1. clean TiN(100), reaction MoO2Cl2 → MoO2Cl* + Cl* at a full inhibitor layer of 2,2,6,6-tetramethyl-3,5-heptanedione (enol) (bound by Hthd → C11H19O2* + ½ H2; 1.7 per nm²), 1.78 nm² supercell, gas pressure 10 Pa: transition-state theory on r²SCAN+rVV10 (remark: not checked against measurements; from a constrained structure, not a true saddle; its electronic state is in doubt; the rate leaves out the wait in a deeper state, so may be far too fast; the top may be a constrained point on the way into the layer; with estimated vibrations) log10 of the reverse rate constant in s⁻¹ (400 °C) -8.4, log10 of the reaction probability per collision (400 °C) 0.0
2. bare (110) face of tungsten, tricarbonyl(cycloheptatriene)molybdenum adsorbed on a full inhibitor layer of aniline (bound by aniline → C6H6N* + ½ H2; 2.7 per nm²), surface cell area 1.48 nm²: transition-state theory on rev-vdW-DF2//r²SCAN+rVV10 (remark: not checked against measurements; with estimated vibrations) Arrhenius activation energy of molecular desorption (250 °C) 0.54 eV, log10 of the rate constant of molecular desorption in s⁻¹ (150 °C) 11.5, log10 of the rate constant of molecular desorption in s⁻¹ (250 °C) 12.7
3. (2×2)-O/Ru(0001) with 1/4 ML of O at hcp sites, reaction MoCl5 → MoCl4* + Cl* at a full inhibitor layer of aniline (bound by aniline → C6H6N* + ½ H2; 4.0 per nm²), 1.76 nm² supercell, gas pressure 10 Pa: transition-state theory on r²SCAN+rVV10 (remark: not checked against measurements; each molecule is taken to wait as the bound ion; from a constrained structure, not a true saddle; the adsorbed precursor is ionized, so this holds only at about one per cell; the product can fall back, so it assumes a further step that takes 1 s; the top may be a constrained point on the way into the layer; with estimated vibrations) log10 of the net rate per site in s⁻¹, ignoring competing reactions (250 °C) -3.7, log10 of the net rate per site in s⁻¹, ignoring competing reactions (400 °C) -4.5, log10 of the net rate per site in s⁻¹, ignoring competing reactions (550 °C) -6.2
4. amorphous HfO2 with 6.7 OH per nm², carrying the product of O-H* + Mo(NtBu)2(NMe2)2 → O-Mo(NtBu)2(NMe2)* + HNMe2, reaction Mo(NtBu)2(NMe2)* + H2 → MoH(NtBu)(NHtBu)(NMe2)*, 2.39 nm² cell, gas at 10 Pa: transition-state theory on optB88-vdW//r²SCAN+rVV10 (remark: not checked against measurements; one patch of a glass that a learned potential made; other bonds change too; the reference surface relaxed to a lower form; with estimated vibrations) Arrhenius activation energy of the reaction from the adsorbed state (250 °C) 1.38 eV, log10 of the rate constant of the reaction from the adsorbed state in s⁻¹ (250 °C) -3.1, log10 of the reverse rate constant in s⁻¹ (250 °C) 2.5, log10 of the forward rate per site in s⁻¹, ignoring the reverse reaction (250 °C) -10.5
5. amorphous Si3N4 with 4.3 NH2 and 4.3 NH per nm², reaction N-H* + Ru(EtCp)(NC4H4) → N-Ru(EtCp)* + pyrrole (Ru(EtCp)(NC4H4) = (ethylcyclopentadienyl)(pyrrolyl)ruthenium), 1.16 nm² cell: r²SCAN+rVV10 (remark: not checked against measurements; its edge-sharing tetrahedra may be unusually reactive; one patch of a glass that a learned potential made; the slab has a lower form) reaction energy (from the separated reactants to the separated products, with the surface annealed) 0.75 eV
6. amorphous SiO2 with 4.1 F per nm², reaction F* + Hf(MeCp)2Me(OMe) → Me* + Hf(MeCp)2F(OMe) (Hf(MeCp)2Me(OMe) = methoxo(methyl)bis(methylcyclopentadienyl)hafnium), 1.45 nm² cell: r²SCAN+rVV10 (remark: not checked against measurements; one patch of a glass that a learned potential made; the slab has a lower form) reaction energy (from the separated reactants to the adsorbed products) -1.44 eV, reaction energy (from the separated reactants to the separated products) -0.75 eV, desorption energy of the gaseous product 0.68 eV
7. bare (111) face of copper, (cyclopentadienyl)trimethoxohafnium adsorbed on a full inhibitor layer of acetylacetone (enol) (bound by Hacac → C5H7O2* + ½ H2; 2.7 per nm²), surface cell area 1.48 nm²: rev-vdW-DF2//r²SCAN+rVV10 (remark: not checked against measurements; the inhibitors move aside, over an unknown barrier) molecular adsorption energy (negative if bound) -0.46 eV
8. amorphous Al2O3 bearing 7.2 fluorine atoms per square nanometer, reaction [C6H7N]* + MoCl5 → [C6H7N]·MoCl5 at a full inhibitor layer of aniline (bound by aniline → aniline*; 0.9 per nm²), 1.11 nm² supercell, gas pressure 10 Pa: transition-state theory on HSE06-D3(BJ)//r²SCAN+rVV10 (remark: not checked against measurements; one patch of a glass that a learned potential made; the slab has a lower form; with estimated vibrations) log10 of the rate constant of the reaction from the adsorbed state in s⁻¹ (400 °C) 3.4
9. disordered RuO2 layer on Ru(0001), with 3.8 OH per nm² (a model of ruthenium's native oxide), carrying the product of O-H* + MoOCl4 → O-MoOCl3* + HCl, reaction MoOCl3* + H2 → MoHOCl2* + HCl, 1.57 nm² supercell, gas pressure 10 Pa: transition-state theory on r²SCAN+rVV10 (remark: not checked against measurements; one patch of a glass that a learned potential made) Arrhenius activation energy of the reaction from the adsorbed state (250 °C) 0.96 eV, log10 of the prefactor of the reaction from the adsorbed state in s⁻¹ (250 °C) 10.9, log10 of the rate constant of the reaction from the adsorbed state in s⁻¹ (250 °C) 1.7, log10 of the reverse rate constant in s⁻¹ (250 °C) 10.0, Arrhenius activation energy of desorption of the gaseous product (250 °C) 0.17 eV, log10 of the prefactor of desorption of the gaseous product in s⁻¹ (250 °C) 13.6